Computed values

formula	case	functional	remark	transition-state destabilisation relative to the clean surface, both energies referenced to the gas (positive = less stable) [eV]
reaction Ru(CH2CHCH2)2(cod)* → Ru(CH2CHCH2)(CH2CHCH)(cod)* + H* on Ru(0001) precovered with 7.5 NH per nm²	1.59 nm² cell, cod: 1,5-cyclooctadiene	rev-vdW-DF2	this method missed its lab check on clean surfaces' barriers; the layer has a lower arrangement that the search missed; it binds differently on the clean surface	0.65
reaction N2H4* → 2 NH2* on Rh(211) precovered with 1.7 hfac per nm²	1.78 nm² cell, hfac: hexafluoroacetylacetonate	optB88-vdW//rev-vdW-DF2	the same calculation in rev-vdW-DF2 missed its lab check on clean surfaces' barriers; the layer has a lower arrangement that the search missed; the search may have missed a lower arrangement of the layer; the clean surface's cell may differ in width	-0.46
the reaction (CH3)3CNH2* → CH3C(CH2)(CH3)NH2* + H* on Ir(111) precovered with 1.9 (MeCp) per nm²	1.61 nm² cell	RPBE//rev-vdW-DF2	the clean surface's cell may differ in width	0.85
Mo((CH3)3CN)2Cl2* -> Mo((CH3)3CN)2Cl* + Cl* on Mo(110) with 11.4×10¹⁴ O cm⁻² preadsorbed	lateral cell area: 1.75 nm²	r2SCAN+rVV10//rev-vdW-DF2	the same calculation in rev-vdW-DF2 missed its lab check on clean surfaces' barriers; the layer has a lower arrangement that the search missed; the barrier may be too high, as the path starts above the reactants' lowest state; the layer rearranges into a higher form than its reference, and a lower one may exist; the clean surface's value is doubtful	4.41
reaction Ni(CH2CHCH2)(Cp)* → Ni(Cp)* + CH2CHCH2* on Si-terminated NiSi2(111) precovered with 15.6 Ni per nm²	lateral cell area: 1.15 nm²	RPBE//rev-vdW-DF2	DFT didn't follow the whole path; it binds differently on the clean surface	0.31
AlCl3* dissociation into AlCl2* and Cl* on Al-terminated RuAl(100) with 13.0 preadsorbed F atoms per nm²	lateral cell area: 1.07 nm²	RPBE//rev-vdW-DF2	the barrier may be too high, as the path starts above the reactants' lowest state; the saddle has no imaginary mode on a rigid slab; the surface itself rearranges; the layer rearranges into a higher form than its reference, and a lower one may exist; it binds differently on the clean surface; the clean surface's value is doubtful	1.55
the reaction Si3H8* → SiH3SiHSiH3* + H* on Si-terminated tetragonal WSi2(112) precovered with 9.6 Si per nm²	1.24 nm² cell	RPBE//rev-vdW-DF2	it binds differently on the clean surface	0.24
reaction HCl* → Cl* + H* on Si-terminated NbSi2(10-12) precovered with 9.1 Cl per nm²	lateral cell area: 1.53 nm²	r2SCAN+rVV10//rev-vdW-DF2	the same calculation in rev-vdW-DF2 missed its lab check on clean surfaces' barriers; the layer has a lower arrangement that the search missed; the surface itself rearranges; counts from the reactant's rearranged layer; the search may have missed a lower arrangement of the layer; may include a further rebuilding of the surface; the clean surface was searched harder than the layer; the clean surface's value is doubtful	0.95
the reaction Ni(CH2CHCH2)2* → Ni(CH2CHCH2)* + CH2CHCH2* on Ni/Si-terminated NiSi(111) precovered with 1.7 CH2CHCH2 per nm²	1.16 nm² cell	r2SCAN+rVV10//rev-vdW-DF2	the same calculation in rev-vdW-DF2 missed its lab check on clean surfaces' barriers; the layer rearranges into a higher form than its reference, and a lower one may exist; it binds differently on the clean surface	0.76
reaction ScCp2Cl* → ScCp2* + Cl* on Al/Sc-terminated Al3Sc(111) precovered with 6.9 Cl per nm²	lateral cell area: 2.03 nm²	RPBE//rev-vdW-DF2	the barrier may be too high, as the path starts above the reactants' lowest state	1.70
elementary step MoF5* → MoF4* + F* on the Si termination of tetragonal MoSi2(112) at 5.6 nm⁻² I precoverage	lateral cell area: 1.24 nm²	r2SCAN+rVV10//rev-vdW-DF2	the same calculation in rev-vdW-DF2 missed its lab check on clean surfaces' barriers; the surface itself rearranges; the layer rearranges into a higher form than its reference, and a lower one may exist; the search may have missed a lower arrangement of the layer; it binds differently on the clean surface; further bonds break past the saddle	2.24